## amorphous Ga-Zn oxide (Ga:Zn = 5:1), O atom (bonded to 2 Ga and 1 Zn; 3.99 Å from the defect) at interstitial H (charge -1; as a hydroxyl; nearest metals Ga at 2.3 Å, Ga at 2.5 Å, Ga at 2.6 Å, Zn at 2.7 Å and Ga at 2.9 Å)
DFT (r2SCAN) results
remark: such values missed their lab check; a learned potential made the glass; metals trap two of the electrons
¹⁷O quadrupole coupling C_Q (eQV_zz/h): 4.67 MHz
asymmetry parameter η of the electric field gradient tensor: 0.69